{"formula": "H interstitial near the GeO2–Ge(110) interface", "case": "distance to interface 2 = 1.8 Å, in a-GeO2, CN(O) = 1 at q = +1, CN(O) = 1 at q = -1", "xc": "TASK", "remark": "one site in one model; a metastable level in HSE06; the H stays a proton, with its electrons on the stack's own atoms; its depth differs with its charge; the same calculation in HSE06 missed its lab check", "+1/0 trap level above the germanium valence band edge [eV]": 0.62}
{"formula": "a Ge vacancy near the interface of HfO2 on Ge(001)", "case": "1.8 Å into the Ge from interface 1, the upper (001) face of Ge against HfO2, at a site bonded to 4 Ge", "xc": "r2SCAN", "remark": "one site in one model; one charge is only metastable; includes a wider rearrangement of the stack; not converged with the cell's size; the same calculation in HSE06 missed its lab check", "+1/0 trap level above the germanium valence band edge [eV]": 1.48, "0/-1 trap level above the germanium valence band edge [eV]": -0.50, "-1/-2 trap level above the germanium valence band edge [eV]": 0.57, "-2/-3 trap level above the germanium valence band edge [eV]": 1.67, "-2/-4 trap level above the germanium valence band edge [eV]": 1.30, "-3/-4 trap level above the germanium valence band edge [eV]": 0.93}
{"formula": "an O vacancy near the interface of Al2O3 on Ge(001)", "case": "0.4 Å into the amorphous Al2O3 from interface 1, the upper (001) face of Ge against Al2O3", "xc": "HISS", "remark": "one site in one model; one charge is only metastable; includes a wider rearrangement of the stack; the carrier is trapped on other atoms nearby; its rebonding leaves an atom further out short of a bond; the same calculation in HSE06 missed its lab check", "0/-1 trap level above the germanium valence band edge [eV]": 1.72, "0/-2 trap level above the germanium valence band edge [eV]": 1.25}